Computed values

At the N12 level, Cu$_{3}$S$_{2}$Se (R3m) shows a formation energy per atom of -0.06 eV/atom. According to PBEsol, TaNb5Co4Ni2 (Imm2) has a formation energy per atom of -0.15 eV/atom. According to PET-OMAD-S (machine-learned potential), GaZnCu$_{6}$ (P$\bar{6}$m2) has a formation energy per atom of -0.11 eV/atom. According to PBEsol, PdIrCo$_{2}$ (P2$_{1}$/m) has a formation energy per atom of 0.11 eV/atom. According to PET-OMat-S (machine-learned potential), NiPt$_{3}$Fe$_{4}$ (Pmmm) has a formation energy per atom of -0.20 eV/atom. According to HSE06, InZn$_{2}$Y$_{2}$ (P4/mbm) (remark: doubtful: it includes the strain energy of another functional's geometry) has a formation energy per atom of -0.51 eV/atom. At the rVV10 level, Sr$_{2}$SI$_{2}$ (R$\bar{3}$m) shows a formation energy per atom of -2.16 eV/atom. At the PBEsol level, AlGaN2 (P3m1) (P3m1 order with 38% unlike pairs) shows a formation energy per atom of -1.07 eV/atom.